Within rev-vdW-DF2, B3Sb2As (Imm2) is found to have a mean electron mass of 0.30 electron masses.
Within GFN1-xTB (tight binding), Ga4P2AsSb (I-4) is found to have a shear modulus (Hill average) of 31.68 GPa, a Young's modulus (Hill average) of 81.38 GPa, an elastic constant C11 of 92.16 GPa, an elastic constant C12 of 47.70 GPa, an elastic constant C13 of 48.65 GPa and an elastic constant C33 of 91.71 GPa.
Fe5Mo3 (Im-3m) ((111) in-plane biaxial strain of +1.2%) was studied in SevenNet-l3i5 (machine-learned potential), where its volume equals 12.8 Å³ per atom.
TaVN2 (P-6m2) (+2% biaxial strain in the (0001) plane) was studied in DFT-PBEsol (remark: without LO-TO splitting), where its top optical phonon equals 630 cm⁻¹.